Simulation summary

OH/H<sub>2</sub>O-terminated GaN(0001) (3:1, one ligand on every top Ga) after HF adsorption at 1.9 nm⁻², surface area of 1.05 nm² per cell by r2SCAN+rVV10 (remark: from a provisional projection; the polar slab has an unscreened field; the starting surface has a lower form) → mean F-Ga ICOHP (added F bonded to 1 Ga) -6.40 eV, mean F-Ga bond order ICOBI (added F bonded to 1 Ga) 0.57